DFT results

Crystal & Space group & System & Theory & Remark & Result \\
\hline
F⁻-assisted Si–O hydrolysis step in the aqueous etching of SiO$_2$ (modeled by the SiF$_3$-OSi(OH)$_3$ cluster) & - & 3 further explicit waters, etchant at 1 mol/L, associative path & ωB97M-V/SMD//B3LYP-D4 & this method missed its lab check & electronic energy of adduct IM1 with respect to the separated reactants -101.8 kJ mol⁻¹; electronic energy of transition state 2, where the silicon–oxygen bond forms, relative to infinitely separated reactants -66.9 kJ mol⁻¹; E$_{elec}$ rel. to isolated reactants (2nd intermediate, adduct) -92.2 kJ mol⁻¹; electronic energy change from the separated reactants to transition state 3 (hydrogen transfer) -65.3 kJ mol⁻¹ \\
monoclinic hafnium(IV) oxide & #14 & vacancy–niobium defect pair ($\mathrm{V_{O}}$–$\mathrm{Nb_{Hf}}$), charge -2, spin 1/2, on the O site with 4 Hf at a mean 2.20 Å, about C1 symmetry, nucleus: Hf with 6 O at 2.07 to 2.26 Å, 3.14 Å from the atom with the most spin & PBEsol on HSE06 geometries & hardly checked against measurements for such a metal; the isotropic part lacks core polarization & ¹⁷⁷Hf Fermi contact hyperfine interaction -15.9 MHz; axial part (A∥ − A$_{iso}$)/2 of the ¹⁷⁷Hf hyperfine tensor -0.87 MHz \\
clean silver (111) surface & - & ordered monolayer of the carboxylic acid C7H6O2 (R-COOH → RCOO* + ½ H2, R = phenyl), 3.47 molecules per nm², 1 per cell & rev-vdW-DF2 & - & mean count of surface attachment bonds 3 per molecule; bond length ⟨r(O_mol–Ag_surf)⟩ 2.36 Å \\
RuAl & Pm-3m & Ti-C pair (Ti on Al's site and interstitial C), CsCl type structure, 108-site supercell, 1.98 Å apart, sharing no host neighbours, C beside 1 Al and 4 Ru & r²SCAN & - & closest C-Al contact 1.91 Å \\
Al(CH$_3$CH(CH$_2$)CH$_3$)2Cp adsorbed on Al-terminated Ni$_2$Al$_3$(10-11) & - & - & optB88-vdW//rev-vdW-DF2 & the same calculation in rev-vdW-DF2 missed its lab check on binding energies; an adsorbate's ring lies on the surface, and has nearly left its metal & harmonic Gibbs free energy of adsorption at 10 Pa and 200 °C -0.65 eV; harmonic Gibbs free energy of adsorption at 10 Pa and 300 °C -0.33 eV; harmonic Gibbs free energy of adsorption at 10 Pa and 400 °C -0.01 eV \\
the reactant complex of the gas-phase ligand exchange WBr5 + Al(CH3)3 → W(CH3)Br4 + Al(CH3)2Br & - & doublet & ωB97X-D3(BJ) & - & length of the W–Br bond that is cleaved in the reaction 2.49 Å; Mayer bond order (MBO) of the W–Br bond cleaved during the reaction 0.89; length of the Al–C bond that is cleaved in the reaction 1.97 Å; Mayer bond order (MBO) of the Al–C bond cleaved during the reaction 1.03; W–C separation for the bond created by the reaction 4.05 Å; Mayer bond order of the new W–C bond made by the reaction 0.02 \\
aqueous-phase Si–H scission of Si(OH)$_3$-H by the NH$_2$O⁻ ion & - & 3 further explicit waters, etchant at 1 mol/L, associative path & ωB97M-V/C-PCM//B3LYP-D4 & this method missed its lab check & complexation free energy at 25 °C (reactant complex minus separated reactants) -38.5 kJ mol⁻¹; G(TS1) − G(separated reactants) for Si–O formation at 25 °C 7.4 kJ mol⁻¹; ΔG(INT1, adduct) at 25 °C relative to separated reactants -7.8 kJ mol⁻¹; Gibbs free energy of TS2 (Si–H bond cleavage) relative to the separated reactants at 25 °C 29.9 kJ mol⁻¹; ΔG of the second intermediate vs. separated reactants (bond broken, new group bound to the center, 25 °C) -3.1 kJ mol⁻¹; ΔG of the product complex vs. separated reactants (25 °C) -105.7 kJ mol⁻¹ \\
AlN(10-10), with one F on each top Al and one H on each top N & - & surface Al atom (bonded to 3 N, and to Cl of the adsorbate; 1.5 Å below the adsorbate-free surface's top heavy atom) beside reacted BCl3 (split into BCl2F (with F from the slab, with no bond to the surface) and Cl (on Al)), coverage 1.08 per nm² & HSE06 ΔSCF on r2SCAN+rVV10 geometries & its lab check passed, but had no case like this; other products may be lower & ΔBE(Al 2p3/2) vs. the substrate peak 0.31 eV \\